First-principles data

monoclinic PtNb4 (space group C2/m)
functional: PET-OMat-S (machine-learned potential)
E_f: -0.21 eV per atom

tetragonal CoFe7 (space group I4/mmm)
functional: GGA-PBEsol
E_f: 0.00 eV per atom

orthorhombic RuLiO3 (space group Pnma)
functional: GGA-PBEsol
E_f: -1.35 eV per atom

orthorhombic Si3Ge2C (space group Cmc2_1)
functional: r²SCAN
E_f: 0.08 eV per atom